Calculated properties

CaLa2AlN in P4/mmm; r2SCAN+rVV10; Bader partial charge averaged over Ca sites: 1.31 e; Bader partial charge averaged over La sites: 1.31 e; Bader partial charge averaged over Al sites: -2.05 e; Bader partial charge averaged over N sites: -1.89 e